- CoRu3 (space group P63/mmc): r2SCAN shear modulus 158 GPa, Young's modulus 401 GPa
- Bi2CoZr4 (space group I4/mcm): r2SCAN volume 23 Å³ per atom
- Sn15FeTe16 (space group Fmm2): r2SCAN+rVV10 largest atomic moment 3.42 μB, magnetisation 0.00 T, size of the spin polarisation at Fermi level 0.00 %, lead of parallel spins over the best other order -11 meV per magnetic atom
- MnZrAs (space group Pnma), (210)-oriented surface: RPBE adsorption energy of whole CO in RPBE -1.83 eV
- LaCu3Ni4O12 (space group Im-3), (310) surface: r2SCAN surface energy 1.4 J/m²
- V2KTe3 (space group P2_1/m), (001)-oriented surface: r2SCAN+rVV10 surface energy 0.5 J/m²
- PdSi29N40 (space group P1): r2SCAN formation energy -1.2 eV per atom
- Al4Hf2C5 (space group P6_3mc): r2SCAN shear modulus 144 GPa, Young's modulus 347 GPa
- Ca2NiAlO5 (space group Ima2): r2SCAN net magnetic moment 0.1 μB per atom
- orthorhombic strontium bismuth tantalum oxide (space group Cmc2_1), (110)-oriented surface, against: CdTe: band alignment in G0W0 (on r2SCAN's bands) ionisation energy by G0W0 7.71 eV, electron affinity by G0W0 3.58 eV, barrier for electrons from CdTe by G0W0 0.91 eV, barrier for holes from CdTe by G0W0 1.42 eV, limiting barrier from CdTe by G0W0 0.91 eV [measured: SrBi2Ta2O9 (Cmc21): electron affinity 3.4 eV (film, XPS)]
- Pr2ScNbO7 (space group Imma): HSE06 volume 14 Å³ per atom
- In3ZnAsSe4 (space group P1): DD-r2SCANH with spin-orbit coupling theoretical band gap 1.8 eV
- ordered Ga0.25Al0.75N (space group Pm): derived from a search for surface states (r2SCAN) (remark: may differ on a face or cut of like energy) share of the crystal's semilocal gap that the face keeps 71 %
- Hg2MgS3 (space group Imm2), Cl_i center: r2SCAN+rVV10, against HSE06's band edges defect's donor level, below the conduction-band bottom 0.15 eV, defect's acceptor level, above the valence-band top 1.38 eV, defect's deepest level, from the nearer band edge 0.34 eV
- BaSi (space group Cmcm), (010) surface: r2SCAN adsorption energy of whole N2 in r2SCAN -0.37 eV
- wadeite-type HfRb2Si3O9: HSE06 theoretical least direct gap 6.97 eV
- spinel cobalt orthogermanate: r2SCAN+U formation energy -1.6 eV per atom
- WSr2O5 (space group Pnma): r2SCAN+rVV10 volume 13 Å³ per atom
- Ni3Hf (space group R-3m): r2SCAN+rVV10 density 11.83 g/cm³, energy above competing phases -57 meV/atom, cohesive energy 5.86 eV/atom, states at Fermi level 0.24 per eV per atom
- Ni4Mn2Zr3 (space group P-1), (10-2)-oriented surface: r2SCAN surface energy 2.1 J/m²
- FeNi2B (space group Pnma): r2SCAN energy of the cheapest swap of two unlike atoms 0.19 eV
- SnHgCu2Te4 (space group I-4): r2SCAN+rVV10 mean surface energy of the equilibrium shape 0.46 J/m², share of the equilibrium shape on its main form of face 31 %, flatness of the equilibrium shape 1, elongation of the equilibrium shape 1.02, sphericity of the equilibrium shape 0.97, formation energy of a 5 nm particle -0.055 eV per atom
- BiLiO2 (space group P4/nmm): rev-vdW-DF2 net magnetic moment 0.0 μB per atom
- moissanite-6H (carborundum): G0W0 with the Wannier-Mott model (from r2SCAN) (remark: with the binding by the Wannier-Mott model) energy of the lowest direct exciton by G0W0 and the Bethe-Salpeter equation 4.37 eV
- Na2RbBN2 (space group I4/mmm): r2SCAN net magnetic moment 0.0 μB per atom
- SrCuO2 (space group Cmcm): r2SCAN density 5.34 g/cm³, energy above competing phases -10 meV/atom, cohesive energy 4.78 eV/atom [measured: density 5.32 g/cm³ (single crystal, X-ray density)]
- Al3Zr2 (space group Cmmm): r2SCAN (remark: the magnetic order is undecided) largest atomic moment 0.12 μB, magnetisation 0.05 T, size of the spin polarisation at Fermi level 15 %, lead of parallel spins over the best other order 2.6 meV per magnetic atom
- ordered Sr0.8Ca0.2O (space group R-3m), (10-17)-oriented surface: r2SCAN+rVV10 surface energy 1.0 J/m²
- Ta2AgF12 (space group P-1), double counting: following, kelvin: 600: r2SCAN+DMFT at 600 K magnetic ions' share of the states at the poorer edge of the gap by DMFT, taken as 0 if there is no gap or a wide band sets it 73 %
- Mg4GeS6 (space group Cc): the study of doping limits (r2SCAN, against HSE06's band edges) n-type doping limit below the conduction-band bottom 0.55 eV
- RuLaSi2 (space group P2_1/m), V_La^0 center: r2SCAN with the RPA's correction energy of a vacancy of La with the RPA's correction 4.72 eV
- Ge3Sb2O9 (space group P6_3/m): r2SCAN+rVV10 (remark: without LO-TO splitting) highest zone-center phonon frequency 909 cm⁻¹